Calculated properties

With r2SCAN-L, we obtain for AgTeF<sub>6</sub> in Fm-3m an average DOS within approximately ±0.4 eV of the Fermi level of 0.172 states/eV per atom. Calculations on a sheet of Cu2CrS4 with HSE06 yield an electron affinity (EA) of 4.71 eV.